Calculated properties

a mean-field microkinetic model on RPBE//rev-vdW-DF2 (worse than guessing on published processes) gives thermal ALD of CoSi on Co/Si-terminated CoSi(100) from CoH(PF3)4, then SiH3N(CH3)2 (doses: 10 Pa for 2 s then 100 Pa for 10 s, with 5 s purges) (remark: this model missed its lab check; growth from the precursor alone may be false; saturation is unsure, as dense layers rebuild the surface; no growth of CoSi, with solid C favoured; that may be false, as this functional puts deposition too far uphill) a net Co growth per cycle (100 °C) of 0.00 atoms/nm², a net Si growth per cycle (100 °C) of 0.00 atoms/nm², a net Co growth per cycle (300 °C) of 0.00 atoms/nm² and a net Si growth per cycle (300 °C) of 0.00 atoms/nm².